Calculated properties

According to ωB97M-V/SMD//B3LYP-D4 with no outer waters, [Pd(H2O)4]²⁺ dissolved in water (singlet with a square-planar ligand arrangement) has a lowest Pd–OH2 Wiberg bond index of 0.33 and a largest Pd–O(water) Wiberg bond index of 0.34.